DFT results

* amorphous HfO<sub>2</sub> with 6.7 F/nm², reaction HfBr2* + 2 F* → Hf vacancy + HfF2Br2(g) at a top Hf atom (originally bonded to 5 F and 1 O), 1.19 nm^2 surface supercell: HSE06-D3(BJ)//r2SCAN+rVV10 (remark: not checked against measurements; a state may be metastable; one patch of a glass that a learned potential made; the surface is metastable, as it has a lower form) desorption energy of the etch product 4.14 eV
* amorphous form of AlF<sub>3</sub>, reaction Al* + 3 F* → Al vacancy + AlF3(g) at a top Al atom (originally bonded to 5 F), 1.39 nm^2 surface supercell: RPBE//r2SCAN+rVV10 (remark: not checked against measurements; one site of one small amorphous model) desorption energy of the etch product 2.43 eV
* clean α-Al<sub>2</sub>O<sub>3</sub>(0001) surface, reaction Al(OCH3)3* + 3 H* (on O) → Al vacancy holding 3 H + Al(OCH3)3(g) at a top Al atom (originally bonded to 3 O), 1.37 nm^2 surface supercell: rev-vdW-DF2//r2SCAN+rVV10 (remark: not checked against measurements) desorption energy of the etch product 5.82 eV
* In<sub>2</sub>O<sub>3</sub> (bixbyite), (111) surface, no adsorbates, reaction InCl3(py)2* + 3 H* (on O) → In vacancy holding 3 H + InCl3(py)2(g) (py = pyridine) at a top In atom (originally bonded to 5 O), 1.78 nm^2 surface supercell: RPBE//r2SCAN+rVV10 (remark: not checked against measurements; a state may be metastable) desorption energy of the etch product 0.25 eV
* HfF<sub>4</sub> (100), reaction Hf(OCH3)3* + F* → Hf vacancy + HfF(OCH3)3(g) at a top Hf atom (originally bonded to 6 F), 1.52 nm^2 surface supercell: HSE06-D3(BJ)//r2SCAN+rVV10 (remark: not checked against measurements; a state may be metastable) desorption energy of the etch product 3.83 eV
* NiCl<sub>2</sub> (10-14), reaction Ni(CNCH3)* + 2 Cl* → Ni vacancy + NiCl2(CNCH3)(g) at a top Ni atom (originally bonded to 5 Cl), 1.44 nm^2 surface supercell: RPBE//r2SCAN+rVV10 (remark: not checked against measurements; another spin state is close in energy) desorption energy of the etch product 1.07 eV
* amorphous form of GaF<sub>3</sub>, reaction Ga(acac)2* + F* → Ga vacancy + GaF(acac)2(g) at a top Ga atom (originally bonded to 5 F), 1.39 nm^2 surface supercell: ωB97M-V//r2SCAN+rVV10 (remark: not checked against measurements; a state may be metastable; one site of one small amorphous model) desorption energy of the etch product 3.22 eV
* LaF3(0001), reaction LaBr* + 2 F* → La vacancy + LaF2Br(g) at a top La atom (originally bonded to 9 F), 1.33 nm² cell: ωB97M-V//r2SCAN+rVV10 (remark: not checked against measurements) desorption energy of the etch product 6.71 eV
* HfF<sub>4</sub>(100) with a single HfF<sub>4</sub> unit added, reaction Hf(C2H5)* + 3 F* → HfF3(C2H5)(g) at the added Hf atom (originally bonded to 6 F), 1.52 nm^2 surface supercell: HSE06-D3(BJ)//r2SCAN+rVV10 (remark: not checked against measurements) desorption energy of the etch product 1.69 eV
* YF<sub>3</sub> (010), reaction YH3* → Y vacancy + YH3(g) at a top Y atom (originally bonded to 8 F), 1.66 nm^2 surface supercell: HSE06-D3(BJ)//r2SCAN+rVV10 (remark: not checked against measurements) desorption energy of the etch product 6.38 eV
* amorphous form of AlOF, reaction Al(OCH3)2* + F* → Al vacancy + AlF(OCH3)2(g) at a top Al atom (originally bonded to 4 F and 2 O), after surface restructuring, in a cell of 1.39 nm²: rev-vdW-DF2//r2SCAN+rVV10 (remark: not checked against measurements; one site of one small amorphous model) desorption energy of the etch product 5.61 eV
* CoCl<sub>2</sub> (10-14), reaction Co(CO)2* + 2 Cl* → Co vacancy + CoCl2(CO)2(g) at a top Co atom (originally bonded to 5 Cl), 1.49 nm^2 surface supercell: rev-vdW-DF2//r2SCAN+rVV10 (remark: not checked against measurements; another spin state is close in energy) desorption energy of the etch product 1.37 eV